DFT results

We ran r2SCAN+U+rVV10 on Y₂Cu₂O₅ [Pna2₁, #33] and found that its modulus of elasticity in shear is 53 GPa and its tensile modulus is 141 GPa.
We ran r2SCAN on dhcp La (101̄2) and found that its WF is 2.9 eV. In experiments on La (A3 (hexagonal), P63/mmc), the work function is 3.3 eV (thermionic emission).
We ran HSE06 on TlCu₂TaS₄ [Ama2, #40] and found that its theoretical smallest valence-to-conduction band separation at the same k-point is 2.78 eV.
When Hf₉N₁₀ [P1̄, #2] is calculated with r2SCAN, the modulus of elasticity in shear is 169 GPa and the tensile modulus is 416 GPa.
When PbSiC₂ [P3m1, #156] is calculated with PBEsol, the ΔHf is 0.9 eV/atom.
We ran r2SCAN on GdScAl2O6 [Pmc21] and found that its bulk modulus B0 is 217 GPa.
When the (107) surface of Zn3Al6SiP4Se8 [I-4] is calculated with r2SCAN (remark: may be polar), the surface energy is 0.7 J/m².
We ran r2SCAN+rVV10 on hexagonal WSi2 [P6222] and found that its magnetic moment per atom is 0.0 μB/atom.
We ran r2SCAN on Hf₃Ti₃C₂N₃ [P1, #1] and found that its magnetic moment per atom is 0.0 μB/atom.
When KSc3S5 [C2/m] is calculated with r2SCAN+rVV10, the magnetic moment per atom is 0.0 μB/atom.
When SiS₂ [I4₁/acd, #142] is calculated with r2SCAN, the crystallographic density Dx is 2.15 g/cc, the energy relative to the most stable decomposition products is 11 meV per atom and the cohesive energy is 4.28 eV/atom. In experiments on SiS2 (Ibam), the density is 2020 kg/m³, or 2.02 g/cm³ (298 K) and the cohesive energy is 4.21 eV per atom (heats of formation).
When Gd3ZrO5N [Cmc21] is calculated with HSE06, the average volume per atom is 15 Å^3/atom.